Simulation summary

With r²SCAN+D3(BJ), we obtain for Cu-site Cd (site 2 of 2) in Cu2SnCl6 [R3, #146] (sublattice concentration 1/8) a lattice constant a of 6.376 Å, a lattice constant c of 17.96 Å, a mean distance from the doped site to its 3 nearest neighbours of 2.597 Å and a change in volume per atom of 2.430 %. Calculations on P-site Sn in SrPS3 [P21/c, #14] (with 25% tin) with HSE06 hybrid DFT yield a lattice constant a of 6.915 Å, a lattice constant b of 7.767 Å, a lattice constant c of 11.54 Å, a mean distance from the doped site to its 4 nearest neighbours of 2.425 Å and a change in volume per atom of 4.279 %. With r2SCAN meta-GGA, we obtain for Co-site Ga in Co2CuAl2 [R-3m, #166] (sublattice concentration 1/14) a lattice constant a of 2.676 Å, a lattice constant c of 30.82 Å, a mean distance from the doped site to its 12 nearest neighbours of 2.645 Å and a change in volume per atom of 0.990 %. With r2SCAN meta-GGA, we obtain for Ag substituting for Ni in RhCo3Ni2Al6 [Fmmm] (1 in 4) a lattice constant a of 5.818 Å, a lattice constant b of 5.820 Å, a lattice constant c of 17.48 Å, a mean distance from the doped site to its 8 nearest neighbours of 2.606 Å and a change in volume per atom of 3.394 %.